formula & symmetry & case & method & remark & result \\
\hline
a free-standing (100) film of 6 cation layers cut from polar orthorhombic (Pca21) HfO2 & - & polar axis c, with 1 × (O replaced by NH) on each face per 25 Å² cell & r2SCAN+rVV10 & not checked against measurements & bond length averaged over cation layer 1 as counted from each of the two surfaces 2.063 Å; bond length averaged over cation layer 2 as counted from each of the two surfaces 2.112 Å; bond length averaged over cation layer 3 as counted from each of the two surfaces 2.122 Å \\
CHOH on Ni(111) & - & - & r2SCAN+rVV10//rev-vdW-DF2 & the same calculation in rev-vdW-DF2 missed its lab check & formation energy referenced to gas-phase CH$_{4}$, H$_{2}$O and H$_{2}$ 1.60 eV \\
antipolar orthorhombic (Pbca) HfO2 with Y on 6.25% of the cation sites and Ta on 6.25% of the cation sites & - & stress-free, one quasi-random Hf28Y2Ta2O64 cell & LDA & not checked against measurements & relative energy with respect to the ferroelectric Pca2_1 phase -18.2 meV per formula unit \\
Σ65 (810)[001] symmetric tilt grain boundary in fcc Cu & - & - & PBEsol & not checked against measurements; a lower structure may exist; may depend on the cell's size & work of separation 3.03 J/m^2 \\
Σ39 (752)[-111] symmetric tilt grain boundary in diamond-cubic Si & - & - & PBEsol & from thin grains and few k-points, so it can be tenths of an eV off & computed E$_{gap}$ 0.75 eV \\
clean, fully strained Si$_{0.5}$Ge$_{0.5}$(001)-2×1, lattice-matched in plane to Si (strain −2.0%) & - & reaction AsH3(g) → AsH2* + H* (dissociative adsorption) at the two atoms of one dimer (bare Ge and bare Ge), in-plane supercell area 2.36 nm² & transition-state theory on r2SCAN+rVV10 & this method missed its lab check on barriers; one random arrangement of the alloy & base-10 logarithm of the rate constant (s⁻¹) at 800 °C, with the adsorbed state as the initial state 9.1; base-10 logarithm of the rate constant (s⁻¹) at 1000 °C, with the adsorbed state as the initial state 9.7 \\
dissociation step *IrH(CO)$_{3}$ → *IrH(CO)$_{2}$ + *CO on the (111) facet of Ir & - & - & rev-vdW-DF2 & this method missed its lab check & forward barrier E$_{a}$,fwd, referenced to the adsorbed reactant 0.02 eV \\
monocation [Ru(C$_{2}$H$_{3}$O$_{2}$)(H$_{2}$O)$_{5}$]⁺ in water solution & - & octahedral, singlet, ligand bound by 1 carboxyl O; ligand, in any protonation state: acetate & ωB97M-V/SMD//B3LYP-D4 with no outer waters & - & IAO partial charge of Ru 0.91 e; intrinsic atomic orbital charge on the acetate ligand -0.66 e; average H2O ligand charge (IAO) 0.15 e; net atomic charge of the most positive H from IAO population analysis 0.434 e \\
WSi2 & I4/mmm & free-standing 1.26 nm diameter [110] nanowire, 42 atoms per repeat, as W14Si28 & RPBE on rescaled r2SCAN geometries & this method missed its lab check on elements' work functions & work function Φ 4.31 eV \\
Si-site vacancy at the Hf/Si-terminated (001) facet of HfSi$_{2}$ (C49) & - & unreconstructed & RPBE & not checked against measurements; this ideal face wouldn't be stable in equilibrium & E$_{form}$^eff (T = 300 °C, vs. bulk crystal at exact stoichiometry) 0.91 eV \\
beta-Si3N4 & P63/m & C on Si's site next to interstitial H, net spin 1 μB at charge 0 and 0 μB at charge -1, in a metastable form at charge 0 & DD-r2SCAN & it has rearranged away from the named sites; one charge is never the lowest (negative U) & transition level ε(0/-1) measured from the VBM 2.39 eV; transition level ε(0/-1) measured down from the CBM 4.56 eV \\
perovskite SrTiO$_{3}$/SrZrO$_{3}$ (111) superlattice & - & alternating slabs of 3 and 1 cation planes, no applied stress, P-1, pseudocubic basis (a ≤ b ≤ c) & PBEsol on r2SCAN+rVV10 geometries & this method missed its lab check & electronic dielectric constant along a 5.82; high-frequency relative permittivity ε$_{∞}$ in the b direction 5.79; optical permittivity ε$_{∞}$ along c 5.82 \\
dissociation of SnH$_{2}$(OH)⁺ into SnH$_{2}$ and OH⁺ in the gas phase & - & - & ωB97M-V//ωB97X-D3(BJ) & not checked against measurements & energy of dissociation at 0 K 8.24 eV \\
perovskite compound CaZrO$_{3}$ & - & single-domain P21/c phase at 0 K, (111) thin film with +2% in-plane biaxial strain, axes a$_{pc}$ ≤ b$_{pc}$ ≤ c$_{pc}$, strain held fixed & LDA & not checked against measurements & minimum principal static relative permittivity 28.6; intermediate principal value of the static permittivity tensor 30.0; maximum static dielectric eigenvalue ε$_{max}$ 66.1 \\
gaseous MoF(OH) & - & name: fluoro(hydroxo)molybdenum & binary-encounter-Bethe (BEB) theory on Hartree-Fock orbitals with an ωB97M-V threshold & not checked against measurements; Hartree-Fock's electronic state may differ from DFT's & peak total electron-impact ionisation cross-section 7.41 Å²; E(σ$_{max}$) for electron-impact ionization 91 eV \\
gas-phase dissociative ionization e⁻ + SbEt2 → SbEt + C2H5⁺ + 2 e⁻ & - & - & ωB97M-V//ωB97X-D3(BJ) & not checked against measurements & thermochemical threshold E$_{th}$(0 K) 10.12 eV \\
interstitially incorporated Si in amorphous Cu$_{50}$Ta$_{50}$ & - & relaxed from the largest voids, site-averaged & r2SCAN & not checked against measurements; a learned potential made the glass & incorporation energy with respect to bulk Si -0.70 eV \\
gas-phase reaction Hf(NEtMe)(OMe)3 → HfH(OMe)3 + MeN=CHMe & - & - & ωB97M(2)//PBE0-D3(BJ) & not checked against measurements & enthalpy of reaction at 298 K 169.3 kJ/mol \\
Al(CH$_{3}$)$_{3}$F(a) + MoF$_{4}$(a) → Al(CH$_{3}$)$_{2}$F(a) + Mo(CH$_{3}$)F$_{4}$(a) on a Mo(110) surface & - & - & rev-vdW-DF2 & this method puts whole depositions too far uphill; a pose with a barely broken bond is lower & ΔE$_{rxn}$ (species adsorbed separately) -0.21 eV \\
amorphous Al2O3 with 7.2 OH per nm² & - & reaction Mo(CO)6 → Mo(CO)5* + CO at a full inhibitor layer of acetic acid (bound by AcOH + OH* → C2H3O2* + H2O; 5.4 per nm²), 1.11 nm² cell & rev-vdW-DF2//r2SCAN+rVV10 & not checked against measurements; a surface atom is drawn up, over an unknown barrier; an unconfirmed saddle; one patch of a glass that a learned potential made; the reference layer relaxed to a lower form; the slab has a lower form & ΔE‡ relative to the separated reactants 2.26 eV; activation barrier from the adsorbed state 2.66 eV \\
Al$_{0.83}$Sc$_{0.17}$N, layered hexagonal, buckling suppressed by constraint, Gd dopant on 16.7% of cation sites & - & 0 GPa, Al$_{32}$Sc$_{8}$Gd$_{8}$N$_{48}$ quasirandom supercell, single configuration & LDA & not checked against measurements & ΔE vs. wurtzite (B4) 131.8 meV per formula unit \\
the gas-phase dissociation AlMe(OSiMe3) → AlMe + OSiMe3 & - & - & CCSD(T)//ωB97X-D3(BJ) & not checked against measurements & ΔE$_{diss}$(0 K) 4.27 eV \\
Al3Ti & I4/mmm & Si on Ti's site, D022 structure & PBEsol & not checked against measurements & relative formation energy of Si (most stable site = 0) under extreme Al-rich conditions, at which a native defect forms at no energy cost 0.86 eV; relative formation energy of Si (most stable site = 0) under extreme Ti-rich conditions, at which a native defect forms at no energy cost 3.35 eV; relative formation energy of Si (most stable site = 0) at chemical potentials midway between the two limits 2.11 eV \\
aqueous deprotonation step [PdCl$_{3}$(H$_{2}$O)]⁻ → [PdCl$_{3}$(OH)]²⁻ + H⁺ & - & - & LC-ωPBE-D3(BJ)/SMD//B3LYP-D4 with no outer waters and a literature proton hydration energy & the same calculation in ωB97M-V/SMD missed its lab check; the method's mean absolute error on like measurements is 4.1 log units & acid dissociation constant (pKa) at 25 °C 12.8 \\